At the PBE+D3(BJ) level, the fluorite-type In<sub>2</sub>Au (111) surface (3.8 Å slab) shows a work function φ of 4.00 eV. According to PBE+D3(BJ), a sheet of NbTaPdS<sub>6</sub> (Cm) (1 ML) has a work function φ of 5.51 eV. According to RPBE, the MoPAs (010) surface (Cmc2<sub>1</sub>) (11.6 Å slab) has a work function φ of 4.62 eV. According to DFT-r2SCAN, the epsilon-Ti<sub>2</sub>N (001) surface (4.6 Å slab) has a work function φ of 3.43 eV. At the PBEsol+D3(BJ) level, a (100) film of BiIn (thickness ~10 Å, As replacing the outermost Bi atoms) shows a work function φ of 4.32 eV. At the DFT-PBE level, a sheet of Mo3ReS8 (Pm) (2 layers) (remark: doubtful) shows a work function φ of 4.23 eV. According to rev-vdW-DF2, a gallium dopant on a tin site in a sheet of SnSe<sub>2</sub> (1 of 12 replaced) has a work function φ of 6.32 eV. At the DFT-PBE level, the SnPd (010) surface (Pnma) (6.0 Å slab) shows a work function φ of 4.24 eV.